DFT results

According to HSE06, C on Te's site beside a vacancy of Te across the layer in free-standing monolayer 2H-MoTe2 (remark: a lower bound, as the guest's own compounds aren't counted; not checked against measurements) has a formation energy in the neutral charge state in the Mo-rich limit, with C referenced to graphite of 2.83 eV and a formation energy in the neutral charge state in the Te-rich limit, with C referenced to graphite of 3.83 eV.